Computed values

With DFT-PBEsol, we obtain for Ba2ZrTiO6 (P4/mmm) (remark: doubtful) an effective mass of electrons of 0.65 m₀.
With DFT (r2SCAN), we obtain for HfTiO4 (R-3m) an effective mass of electrons of 1.14 m₀.